We ran DFT-PBEsol on the (112̄0) surface plane of Mg₃ZnS₄ (space group R3̄m) (7.3 Å thick film) and found that its electron affinity χ is 3.62 eV.
When the (112̄0) surface plane of Cd₂AsCl (space group P3m1) (4.5 Å thick film) is calculated with DFT-HSE06, the electron affinity χ is 3.42 eV.
We ran PBE+D3 on the (112̄0) surface plane of HgZnSeTe (space group R3m) (4.3 Å thick film) and found that its electron affinity χ is 3.75 eV.
We ran DFT-PBE on the (110) surface plane of thortveitite-type cadmium pyroarsenate (11.1 Å thick film) and found that its electron affinity χ is 5.44 eV.
When a sheet of Ga2TeSe (space group P63mc) (2 layers) is calculated with DFT (LDA) (remark: doubtful), the electron affinity χ is 4.66 eV.
We ran PBE+D3 on the (100) surface plane of MgCd₄SSe₄ (space group Imm2) (4.3 Å thick film) and found that its electron affinity χ is 3.39 eV.
When the (010) surface of AlGaPAs (space group Pmc21) (20.4 Å film) is calculated with DFT-PBEsol, the electron affinity χ is 4.23 eV.
We ran DFT-r2SCAN on a (100) film of SiO₂ (silica) (approximately 8 Å thick) and found that its electron affinity χ is 3.66 eV.
We ran LAK on the (112̄0) surface plane of AgInGe₂O₆ (space group R3̄) (10.4 Å thick film) and found that its electron affinity χ is 5.46 eV.
When a (11-20) film of MgSiAs₂ (magnesium silicon arsenide) (approximately 10 Å thick, indexed in the unit cell of the ordered structure) is calculated with DFT (LDA), the electron affinity χ is 4.51 eV.
We ran HSE06@PBE on the (110) surface plane of Li₂ClBr (space group P4/mmm) (16.0 Å thick film) and found that its electron affinity χ is 1.27 eV.
We ran PBE+D3(BJ) on the (010) surface plane of lautite (CuAsS) (5.6 Å thick film) and found that its electron affinity χ is 4.04 eV.
When the (100) surface plane of Ga₂NAs (space group Pmn2₁) (3.6 Å thick film) is calculated with PBEsol+D3(BJ), the electron affinity χ is 3.49 eV.
We ran HSE06@PBE on the (110) surface of Cs2SnBr2I4 (space group Imm2) (20.6 Å film) and found that its electron affinity χ is 5.02 eV.
When the (001) surface plane of scheelite-type NaO₄I (8.8 Å thick film) is calculated with PBE0@PBE, the electron affinity χ is 4.77 eV.
We ran DFT-PBEsol on the (010) surface plane of GeSi₇ (space group Cmm2) (H-terminated 4.7 Å slab) and found that its electron affinity χ is 4.08 eV.